DFT results

According to r2SCAN+rVV10, the ligand transfer F* + AlCl(CH3)2 → CH3* + AlFCl(CH3), which hands CH3 to a top Al atom (originally bonded to 6 F) on α-AlF3(01-12) at its sixfold site (1.92 nm² cell) (remark: not checked against measurements) has an adsorption energy before reaction (negative if bound) of -2.23 eV, a reaction energy (from the separated reactants to the separated products) of 0.16 eV, a reaction energy (from the separated reactants to the adsorbed products, before desorption) of -2.72 eV and a desorption energy of the gaseous product of 2.88 eV.
According to r2SCAN+rVV10, a free-standing (101) slab of polar orthorhombic (Pca21) ZrO2 with 8 cation layers (polar c axis, 1×2 supercell, 1 OH⁻ adsorbed on the positive surface and as many H⁺ on the negative surface per 74 Å² cell) (remark: not checked against measurements; includes the effect of the field from its faces' net charge) has an excess stress per face along the cell's 5.06 Å edge (positive if tensile) of -1.18 N/m, an excess stress per face perpendicular to the cell's 5.06 Å edge (positive if tensile) of 3.14 N/m and a magnitude of the shear excess stress per face along the cell's 5.06 Å edge of 0.58 N/m.
According to ωB97M-V/SMD//B3LYP-D4 with 12 explicit outer waters plus a DLPNO-CCSD(T) correction found without them, the deprotonation of [Ta(HPO4)(OH)3(H2O)2] to [Ta(HPO4)(OH)4(H2O)]⁻ and H⁺ in aqueous solution (ligand, in any protonation state: phosphate) (remark: the same calculation in ωB97M-V/SMD missed its lab check; the method's mean absolute error on like measurements is 1.9 log units) has a pKa at 25 °C of 7.1.
At the r2SCAN with semicore states level, an In atom (bonded to 6 O at 2.11 to 2.38 Å) in amorphous indium gallium oxide with an atomic In:Ga ratio of 1:2 (defect-free, melt-quenched sample 2) (remark: such values missed their lab check, which had only other elements; a learned potential made the glass; the sign means little, as η is near 1) shows a quadrupole coupling C_Q of ¹¹⁵In of 177 MHz.
According to transition-state theory on r2SCAN+rVV10, the reaction Hf(NO3)4 → HfN4O12* (with its ring open) at a full inhibitor layer of acetic acid (bound by AcOH → C2H3O2* + ½ H2; 7.6 per nm²) on clean ruthenium (0001) surface (1.57 nm² supercell, gas pressure 10 Pa) (remark: not checked against measurements; an inhibitor lifts off the surface, over an unknown barrier; includes a rearrangement of the surface; the inhibitors move aside, over an unknown barrier; with estimated vibrations) has a log10 of the reaction probability per collision (250 °C) of -2.9.
According to transition-state theory on optB88-vdW//r2SCAN+rVV10, the reaction N-H* + Ru(EtCp)2 → N-Ru(EtCp)* + EtCpH (Ru(EtCp)2 = bis(ethylcyclopentadienyl)ruthenium) at a full inhibitor layer of pivalic acid (bound by tBuCOOH + NH2* → C5H9O2* + NH3; 3.4 per nm²), less one molecule per cell, on amorphous Si3N4 with 4.3 NH2 and 4.3 NH per nm² (1.16 nm² cell, gas at 10 Pa) (remark: not checked against measurements; a higher saddle may lie on the way; its edge-sharing tetrahedra may be unusually reactive; one patch of a glass that a learned potential made; the slab has a lower form; with estimated vibrations) has a log10 of the net rate per site in s⁻¹, ignoring competing reactions (150 °C) of -36.6, a log10 of the net rate per site in s⁻¹, ignoring competing reactions (250 °C) of -29.9 and a log10 of the net rate per site in s⁻¹, ignoring competing reactions (350 °C) of -25.3.
According to DD-RSH-CAM, the Ta_i defect in ordered Sc0.125Al0.875N (Cm) (ordered phase of the alloy) (remark: a lower state may be missing; spin-orbit coupling matters here, and is left out; less sure for a partly filled d or f shell; an unsure finite-size correction; this method missed its lab check) has a transition level above valence band (+5/+4) of 1.90 eV and a transition level below conduction band (+5/+4) of 4.12 eV.
At the ωB97M-V//ωB97X-D3(BJ) level, the gas-phase dissociation GeMeBr2⁻ → GeBr2 + CH3⁻ (remark: not checked against measurements) shows a dissociation energy at 0 K of 4.25 eV.
At the RPBE-D3//r2SCAN+rVV10 level, HfCp2Cl2 adsorbed on amorphous SiO2 with 4.1 Si-CH3 per nm² (molecular adsorption, coverage 0.69 nm⁻²) (remark: not checked against measurements; one small patch, and a learned potential made the glass) shows an adsorption energy (negative if bound) of -0.75 eV.
At the r²SCAN level, the F_O defect in amorphous InGaZnO4 (charge +1, as a fluoride ion, with F bonded to Ga at 1.89 Å, In at 2.29 Å, Zn at 2.42 Å) (remark: a learned potential made the glass) shows a highest harmonic wavenumber of the defect's atoms, with the host held of 414 cm-1 and a Bader charge of that F of -0.79 e.
At the r²SCAN level, an O atom (bonded to 4 Zn; 3.87 Å from the defect) at an O vacancy holding two H (charge +2; as one H on metal and a hydroxyl; the missing O was bonded to 2 Ga and 1 Zn; nearest metals Ga at 1.4 Å, Zn at 1.9 Å, Ga at 2.3 Å, Zn at 3.6 Å and Zn at 3.6 Å) in amorphous gallium zinc oxide with an atomic Ga:Zn ratio of 1:5 (remark: such values missed their lab check; a learned potential made the glass; includes a lasting rearrangement of the glass) shows a quadrupole coupling C_Q of ¹⁷O of 3.40 MHz and a field-gradient asymmetry η of 0.29.
According to LAK ΔSCF on r2SCAN geometries, an In atom (neighbours O at 2.08, 2.13, 2.14, 2.16 and 2.18 Å; nearest metal In at 3.24 Å; 2.47 Å from the defect) at an O vacancy (charge +2; the missing O was bonded to 1 In, 1 Ga and 2 Zn; nearest metals Zn at 2.1 Å, In at 2.5 Å, Ga at 2.6 Å, Zn at 2.7 Å and Zn at 3.5 Å) in amorphous In-Ga-Zn oxide (In:Ga:Zn = 4:2:3) (remark: not checked against measurements; a learned potential made the glass; includes a lasting rearrangement of the glass; without the cell's charged background, about 0.2 eV higher per unit of positive charge) has a core-level In 3d binding-energy shift (relative to its element's mean in the defect-free film) of 0.35 eV.
At the harmonic transition-state theory on optB88-vdW//rev-vdW-DF2 level, Al(CH3)2Br* dissociation into Al(CH3)Br* and CH3* on Mo(321) (remark: the same calculation in rev-vdW-DF2 missed its lab check on barriers; the saddle is mainly another motion than the bond's breaking; further bonds break past the saddle) shows a log10 of the forward rate constant in s⁻¹ (200 °C) of 12.7, a log10 of the forward rate constant in s⁻¹ (300 °C) of 12.7, a log10 of the forward rate constant in s⁻¹ (400 °C) of 12.8, a log10 of the backward rate constant in s⁻¹ (300 °C, per site at unit coverages) of 8.6 and a log10 of the reaction probability per collision from the gas (300 °C) of 0.0.
According to CCSD(T)//ωB97X-D3(BJ), dissociative electron ionisation of isolated RuH2Cl2 to RuH2Cl⁺ + Cl + 2e⁻ (cation rearranged) (remark: not checked against measurements; a ground state's spin is unsure) has a thermochemical threshold energy at 0 K of 11.97 eV.
At the harmonic transition-state theory on r2SCAN+rVV10//rev-vdW-DF2 level, H atom transfer from adsorbed SiHN(CH3)2 to the Si-terminated NiSi2(111) surface, leaving SiN(CH3)2* (remark: the same calculation in rev-vdW-DF2 missed its lab check on barriers) shows a log10 of the forward rate constant in s⁻¹ (200 °C) of 7.7, a log10 of the forward rate constant in s⁻¹ (300 °C) of 8.7, a log10 of the forward rate constant in s⁻¹ (400 °C) of 9.4 and a log10 of the backward rate constant in s⁻¹ (300 °C, per site at unit coverages) of 7.2.
At the LAK on r2SCAN geometries level, an O atom (neighbours Zn at 2.04 Å (which has 5 O), In at 2.06 Å (4 O), In at 2.09 Å (6 O); 2.65 Å from the defect) at an O vacancy (charge +1; the missing O was bonded to 1 In, 1 Ga and 2 Zn; nearest metals Ga at 1.8 Å, In at 2.0 Å, Zn at 2.6 Å, Zn at 2.8 Å and Zn at 2.9 Å) in amorphous indium gallium zinc oxide with an atomic ratio of In:Ga:Zn = 3:1:2 (remark: not checked against measurements; a learned potential made the glass; the structure isn't a minimum in HSE06; this form is never the stable one in HSE06) shows an isotropic ¹⁷O hyperfine coupling of -69.0 MHz, a principal ¹⁷O hyperfine value (smallest in size) of -49.0 MHz, a principal ¹⁷O hyperfine value (middle in size) of -51.0 MHz and a principal ¹⁷O hyperfine value (largest in size) of -107 MHz.
At the RPBE//r2SCAN+rVV10 level, the etch step (*Si)GeHCl2 + HF(g) + H2O(g) → *SiH + GeHCl2F(g) + H2O(g) (HF breaking the last Ge-Si back bond, with H2O as the proton's relay) on hydrogen-terminated silicon (111) with one Si-H bond per top-layer atom (A_cell = 1.15 nm²) (remark: r2SCAN+rVV10 missed its lab check on barriers) shows an activation barrier (from the adsorbed state) of 2.26 eV, a transition-state energy (relative to the separated reactants) of 1.92 eV and a reverse barrier (from the adsorbed products) of 2.12 eV.
At the HSE level, Co on Mo's site in free-standing monolayer 2H-MoTe2 (remark: a hybrid suits the metal reservoir poorly; a lower bound, as the guest's own compounds aren't counted; not checked against measurements) shows a formation energy when neutral (Mo-rich, with Co from hcp Co) of 2.20 eV and a formation energy when neutral (Te-rich, with Co from hcp Co) of 1.20 eV.
According to scalar-relativistic CCSD(T), an isolated pair of neutral Si and K atoms (lowest electronic state found, relative to the separate atoms) (remark: not checked against measurements) has an interaction energy (0.15 Å apart) of 9544.1 eV, an interaction energy (0.2 Å apart) of 5488.6 eV, an interaction energy (0.25 Å apart) of 3456.8 eV, an interaction energy (0.3 Å apart) of 2358.1 eV, an interaction energy (0.35 Å apart) of 1709.2 eV and an interaction energy (0.4 Å apart) of 1222.0 eV.
At the PBE0-D3(BJ) level, gaseous HfEt(NMe2)3 shows a dipole moment of 1.33 D, a HOMO energy of -5.97 eV, a computed HOMO-LUMO gap of 5.66 eV, a zero-point energy of 806.6 kJ/mol, a standard entropy at 298 K of 608 J/(mol K) and a harmonic wavenumber of the strongest infrared band of 2969 cm-1.
According to HSE06-D3(BJ)//r2SCAN+rVV10, the reaction O-H* + HfCpCl3 → O-Hf(C5H5)Cl2* + HCl (HfCpCl3 = trichloro(cyclopentadienyl)hafnium) on amorphous Ta2O5 with 4.7 OH per nm² (1.27 nm² cell) (remark: not checked against measurements; one patch of a glass that a learned potential made; other bonds change too; the slab has a lower form) has a reaction energy (from the separated reactants to the adsorbed products) of -1.58 eV, a reaction energy (from the separated reactants to the separated products) of -1.03 eV and a desorption energy of the gaseous product of 0.56 eV.
At the ωB97X-D3(BJ) level, gaseous Hf(OSiH2OSiH2OCH3)(CH3O)2Cp shows a dipole moment of 2.10 D.
At the DFT-LDA level, Co-doped polar orthorhombic ZrO2 (Pca2₁) with Co on 6.25% of cation sites and charge-compensating vacancies on 3.12% of O sites (zero external stress, single Zr30Co2O62 SQS cell, concerted ferroelectric switching by O migration across the cation layers via Pbcm) (remark: not checked against measurements) shows a switching barrier of 114.3 meV per formula unit, an energy of the reversed state relative to the start, with the dopants left in place of 0.2 meV per formula unit and a spontaneous polarization (half the charge switched along c) of 65.3 μC/cm².
According to DFT-LDA, Pb-doped polar orthorhombic Hf0.5Zr0.5O2 (Pca2₁) with Pb on 3.12% of cation sites and charge-compensating vacancies on 1.56% of O sites (unstressed, one Zr16Hf15PbO63 special quasi-random structure, single-domain, long axis labelled 1, positive 3 along the polarization relative to the fluorite parent phase) (remark: not checked against measurements) has an elastic constant C11 of 394 GPa, an elastic constant C22 of 373 GPa, an elastic constant C33 of 366 GPa, an elastic constant C23 of 125 GPa, an elastic constant C13 of 123 GPa and an elastic constant C12 of 155 GPa.
According to r²SCAN, the In_Hf defect in polar orthorhombic HfO2 (Pca2_1) (remark: this charge state isn't settled) has a Bader charge of the In atom (defect charge -3) of 1.04 e.
At the transition-state theory on rev-vdW-DF2//r2SCAN+rVV10 level, acetylacetone (enol) adsorbed on disordered RuO2 layer on Ru(0001), with 3.8 OH per nm² (a model of ruthenium's native oxide) (1.57 nm² cell, gas at 10 Pa) (remark: not checked against measurements; its electronic state is in doubt; one patch of a glass that a learned potential made) shows a log10 of the equilibrium fractional coverage by the intact molecule, ignoring reactions (250 °C) of -6.2.
According to r2SCAN (VASP), As_Ga at the (111) extrinsic stacking fault in GaAs (F-43m) (charge state 0, relative to its bulk site) (remark: not checked against measurements) has a site energy (1.2 Å from the fault's middle towards the anion face, in cubic stacking) of -0.114 eV, a site energy (2.0 Å from the fault's middle towards the cation face, in hexagonal stacking) of -0.062 eV, a site energy (4.5 Å from the fault's middle towards the anion face, in hexagonal stacking) of -0.064 eV, a site energy (5.3 Å from the fault's middle towards the cation face, in cubic stacking) of -0.115 eV and a site energy (8.6 Å from the fault's middle towards the cation face, in cubic stacking) of -0.009 eV.
According to optB88-vdW//rev-vdW-DF2, the reaction between adsorbed Ti(N(CH3)2)(NH2) and adsorbed atomic hydrogen giving adsorbed Ti(NH2) and HN(CH3)2 on the (100) surface of TiN terminated by nitrogen and titanium (remark: this method puts whole depositions too far uphill) has a reaction energy (each species adsorbed separately) of 1.19 eV.
According to r2SCAN+rVV10//rev-vdW-DF2, an adsorbed layer of SiF on Si-terminated C54-TiSi2(111) (slab cell with a surface area of 1.36 nm²) (remark: not checked against measurements; the surface itself rearranges; at best metastable in rev-vdW-DF2) has a mean formation energy per adsorbate (13.2 per nm², against HF(g), SiH4(g) and H2(g)) of -1.09 eV.
According to rev-vdW-DF2, CHOH adsorbed on Ir(111) with a precoverage of 7.8 CH nm⁻² (slab cell with a surface area of 1.03 nm²) has a net Bader charge on the adsorbate of 0.08 e, a work function change on adsorption of -0.05 eV and a highest harmonic wavenumber of the adsorbate of 3014 cm-1.
According to PBEsol on r2SCAN+rVV10 geometries, polar orthorhombic Pca2₁ Hf0.5Zr0.5O2 with Y on an Hf site paired with a vacant O site at the 180° domain wall on (010) (tetragonal pattern: kept, polar layers: in register, cation order: alternating planes along c, defect charge: +1, positions in nonpolar parent cell: (0, 0, 0) and (0.25, -0.25, 0.25), O site coordination: 3, wall area per defect: 53 Å²) (remark: not checked against measurements; the wall slides freely from some places; the wall is held partway through a step, so it depends on the defects' spacing; uncorrected for its images' field, which can attract the wall) has a binding energy to the wall (positive if they attract) of 0.449 eV.
At the r²SCAN level, the Ir_Al defect in B3 AlAs (remark: this charge state isn't settled) shows a Bader charge of the Ir atom (defect charge 0) of -0.24 e and a Bader charge of the Ir atom (defect charge -1) of -0.22 e.